Simulation summary

At the PBE level, HfTiO4 (P-421m) (-1% uniaxial strain along [100]) shows a computed min. direct gap of 2.411 eV.